Calculated properties

## LiMnVO4 (Cmcm)
r2SCAN+U results
magnetic moment per atom: 0.0 Bohr magnetons per atom